Simulation summary

baddeleyite (zirconium dioxide), C_O–H_i center, charge 0, spin 1/2, on the O site with 3 Zr at a mean 2.09 Å, about C1 symmetry, nucleus: O with 3 Zr at 2.06 to 2.16 Å, 2.9 Å from the atom with the most spin by r2SCAN on HSE06 geometries (remark: this charge is never the stable one) → eQV_zz/h at the ¹⁷O nucleus -0.55 MHz, Voronoi atomic spin population ρ 0.033 electrons
tetragonal (P42/nmc) HfO2 with Sc on 6.25% of the cation sites, compensating vacancies on 1.56% of the O sites and uncompensated vacancies on 1.56% of the O sites, stress-free, one quasi-random Hf30Sc2O62 cell by r2SCAN+rVV10 (remark: the tetragonal cell is distorted, and is tetragonal only on average) → mean Bader charge on Sc atoms 1.98 e, mean Bader charge on Hf atoms 2.70 e, mean Bader charge on O atoms -1.37 e
C6* chain scission to CCCC* and C2* over Al-terminated Al3Ti(110), chain-C6: a chain of bare carbon atoms by rev-vdW-DF2 (remark: this method missed its lab check) → reaction barrier measured from the adsorbed reactant 0.97 eV
Cu_5 cluster supported on a MoS2 monolayer, non-reacted adsorption configuration by rev-vdW-DF2 (remark: the same calculation in r2SCAN+rVV10 missed its lab check) → energy of the heaped or upright form less the flat-lying form 0.00 eV